Computed values

Q: What does HSE03 give for C1 Hf1 Zr1 (Pmn2_1, orthorhombic) (on the lattice of HfTiC)?
A: The average DOS within approximately ±0.2 eV of the Fermi level is 0.494 states/eV per atom.

Task: estimate the rVV10 result for ZrTaSnS6 (P3m1) (at 3 GPa).
Answer: average DOS within approximately ±0.2 eV of the Fermi level 0.295 states/eV per atom

Task: estimate the HSE06 hybrid DFT result for Cu2 Ga1 Y2 (Cmmm, orthorhombic).
Answer: average DOS within approximately ±0.2 eV of the Fermi level 0.461 states/eV per atom

Task: estimate the r2SCAN meta-GGA result for As2 Ca1 Cu2 (I4/mmm, tetragonal).
Answer: average DOS within approximately ±0.2 eV of the Fermi level 0.339 states/eV per atom, polarization-averaged intraband plasma energy 3.980 eV, ω_p (basal plane) 4.068 eV, c-axis Drude plasma frequency 3.797 eV, ρ × λ (directional average) 18.53 10⁻¹⁶ Ω m² and in-plane ρ_0 × λ (⊥ c) 18.26 10⁻¹⁶ Ω m²

Q: What does r2SCAN+rVV10 give for CoBi (P63/mmc)?
A: The average DOS within approximately ±0.2 eV of the Fermi level is 0.741 states/eV per atom and the mean magnitude of the group velocity on the Fermi surface is 4.702 10⁵ m/s.

Task: estimate the SCAN+rVV10 result for TiCo2Al2 (I4/mmm) (remark: doubtful: it relaxed to a cell whose proportions differ from the given one's by over 8%).
Answer: average DOS within approximately ±0.2 eV of the Fermi level 0.529 states/eV per atom, spin polarization P close to the Fermi level -26.63 % and highest spin magnetic moment among all atomic sites 1.560 μ_B

Task: estimate the TASK result for C1 Cu2 (Fm-3m, cubic).
Answer: average DOS within approximately ±0.2 eV of the Fermi level 0.453 states/eV per atom and mean magnitude of the group velocity on the Fermi surface 7.390 10⁵ m/s

Q: What does DFT-LDA give for Ga3 Pt1 Ta2 (R-3m, rhombohedral)?
A: The average DOS within approximately ±0.2 eV of the Fermi level is 0.398 states/eV per atom.

Task: estimate the HSE06 hybrid DFT result for Ag1 Pt1 Ti4 (Cmmm, orthorhombic) (remark: doubtful: it relaxed to a cell whose proportions differ from the given one's by over 8%).
Answer: average DOS within approximately ±0.2 eV of the Fermi level 0.497 states/eV per atom, VRH shear modulus G 51.97 GPa, VRH-averaged elastic modulus E 140.0 GPa, Poisson's ratio (Voigt–Reuss–Hill average) 0.347, longitudinal wave velocity of the polycrystalline aggregate 5.153 km/s and S-wave velocity of the polycrystalline material 2.496 km/s

Task: estimate the HSE06 hybrid DFT result for Al2 Pt1 Ti1 (P4/mmm, tetragonal).
Answer: average DOS within approximately ±0.2 eV of the Fermi level 0.332 states/eV per atom and mean magnitude of the group velocity on the Fermi surface 7.203 10⁵ m/s

Task: estimate the optPBE-vdW result for Ba1 Ni2 P2 (I4/mmm, tetragonal) (at 1.5 GPa).
Answer: average DOS within approximately ±0.2 eV of the Fermi level 0.749 states/eV per atom

Task: estimate the AM05 result for Zr2InAs (R3m).
Answer: average DOS within approximately ±0.2 eV of the Fermi level 0.521 states/eV per atom and mean magnitude of the group velocity on the Fermi surface 3.758 10⁵ m/s

Q: What does r2SCAN meta-GGA give for Fe4 Pd1 Zr1 (F-43m, cubic)?
A: The average DOS within approximately ±0.2 eV of the Fermi level is 0.756 states/eV per atom, the spin polarization P close to the Fermi level is -66.39 % and the highest spin magnetic moment among all atomic sites is 2.678 μ_B.

Task: estimate the r2SCAN+SOC result for Mo2Ru3Al (Cmmm).
Answer: average DOS within approximately ±0.2 eV of the Fermi level 0.785 states/eV per atom

Task: estimate the r2SCAN+SOC result for InCu (P63/mmc) (at 20 GPa).
Answer: average DOS within approximately ±0.2 eV of the Fermi level 0.386 states/eV per atom and mean magnitude of the group velocity on the Fermi surface 11.11 10⁵ m/s

Task: estimate the DFT-LDA result for N3 Sc1 V2 (Immm, orthorhombic).
Answer: average DOS within approximately ±0.2 eV of the Fermi level 0.624 states/eV per atom